NaLiYScSeS₃ (R3m)
functional: Meep, on r2SCAN with the gap of HSE06
wire-grid polarization extinction ratio (PER) at 193 nm: 52.0 dB
TM transmittance of the wire grid at 193 nm: 27 %

Sr₂NiWO₆ (I4/m)
functional: Meep, on r2SCAN+U with the gap of HSE06
wire-grid polarization extinction ratio (PER) at 193 nm: 20.6 dB
TM transmittance of the wire grid at 193 nm: 27 %

FeGa₂N₃ (Cmc2₁)
functional: Meep, on r2SCAN with the gap of HSE06
wire-grid polarization extinction ratio (PER) at 193 nm: 39.9 dB
TM transmittance of the wire grid at 193 nm: 29 %

AlSiCN (P3m1), gap: HSE06, wavelength: 193, period: 100, width: 30, height: 150
functional: an index that was given by hand
remark: with an index that was given by hand
wire-grid polarization extinction ratio (PER) at 193 nm: 39.9 dB
TM transmittance of the wire grid at 193 nm: 29 %
film n at 193 nm: 2.13
k (film, λ = 193 nm): 1.12